Calculated properties

YLaSi2O7 [C2] | PBEsol | mean distance between the lanthanum site and the 6 closest atoms: 2.419 angstrom
LuLaTa2O8 [P2] | PBEsol | mean distance between the lanthanum site and the 6 closest atoms: 2.401 angstrom
monoclinic La2GeSiO7 [Cm, No. 8] | r²SCAN | mean distance between the lanthanum site and the 6 closest atoms: 2.428 angstrom
monoclinic NaLaSn2O6 [C2/m, No. 12] | PBE | mean distance between the lanthanum site and the 6 closest atoms: 2.440 angstrom
monoclinic LaScSi2O7 [C2, No. 5] | PBE | mean distance between the lanthanum site and the 6 closest atoms: 2.451 angstrom